With DFT (PBEsol), we obtain for Zr$_4$C (space group Pm$\bar{3}$m) a volume per atom of 19.2 Å3/atom.